We ran DFT-LDA on CaZnAsCl (R-3m) and found that its B0 is 45 GPa.
When WPd3Cu2 (P4/mmm) is calculated with EAM (force field) (remark: doubtful: it relaxed to a cell whose proportions differ from the given one's by over 8%), the B0 is 156 GPa.
When TiAgAl2 (P4mm) is calculated with DFT (PBEsol), the B0 is 108 GPa.
When Sr2CaPbSe4 (P2/m) is calculated with DFT (r2SCAN), the B0 is 48 GPa.
When Cs2MgCl4 (I4/mmm) is calculated with DFT (r2SCAN), the B0 is 21 GPa.
We ran DFT (r2SCAN) on CuAlSeTe (I212121) and found that its B0 is 62 GPa.
When Ti4Mo3 (C2/m) is calculated with DFT (PBEsol), the B0 is 171 GPa.
We ran DFT (r2SCAN) on Sr5Ca (P-62m) and found that its B0 is 13 GPa.
When AgSi2P3 (Cm) is calculated with SOGGA, the B0 is 98 GPa.
When BaMgO2 (P3121) is calculated with DFT (PBEsol), the B0 is 86 GPa.
We ran DFT (PBEsol) on CaLaPdAu (F-43m) and found that its B0 is 71 GPa.
When CoNi2 (Immm) is calculated with MEAM (force field), the B0 is 202 GPa.
When Ti2Ni2Zn3 (R-3m) is calculated with MACE-MPA-0 (machine-learned potential), the B0 is 114 GPa.
When CdZnSe2 (Pmn21) is calculated with DFT (PBEsol), the B0 is 58 GPa.
When Ca3SiN3 (R-3) is calculated with DFT (r2SCAN), the B0 is 92 GPa.
We ran SevenNet-l3i5 (machine-learned potential) on Rb2LiAlF6 (P-3m1) and found that its B0 is 22 GPa.
When KAlSe2 (C2/c) is calculated with DFT (PBEsol), the B0 is 17 GPa.
When Hf3NbN4 (R-3m) is calculated with PET-OMat-S (machine-learned potential), the B0 is 260 GPa.
We ran PET-OMat-S (machine-learned potential) on FeOsIn6 (Pmn21) and found that its B0 is 76 GPa.
We ran DFT-LDA on Sn2GeTe3Se (Cm) and found that its B0 is 39 GPa.
We ran DFT (PBEsol) on VRuIrGa (F-43m) and found that its B0 is 263 GPa.
We ran DFT (PBEsol) on Lu2Si2O7 (P21/c) and found that its B0 is 148 GPa.
We ran DFT (r2SCAN) on Fe3Ge2 (R-3m) (remark: doubtful) and found that its B0 is 122 GPa.
We ran DFT (r2SCAN) on BaSr3CaZn (I4/mmm) and found that its B0 is 15 GPa.
We ran PET-OMAD-S (machine-learned potential) on Ti10SiGe (C2/m) and found that its B0 is 111 GPa.
When Ti10BC5Si4 (P2/m) is calculated with PET-MAD-S 1.6 (machine-learned potential), the B0 is 162 GPa.
When Ta4ReWMn2 (Pmm2) is calculated with MACE-MPA-0 (machine-learned potential), the B0 is 301 GPa.
We ran PET-OMat-S (machine-learned potential) on Mn5Fe5Ga2 (C2/m) and found that its B0 is 147 GPa.
We ran DFT (PBEsol) on Ba2SrMg (P4mm) and found that its B0 is 12 GPa.
When Ca2MgPAs (Cmc21) is calculated with DFT (r2SCAN), the B0 is 51 GPa.
When LaZnRhGe2 (I-4m2) is calculated with PET-OMat-S (machine-learned potential), the B0 is 96 GPa.
When TiNi5 (F-43m) is calculated with DFT (r2SCAN), the B0 is 214 GPa.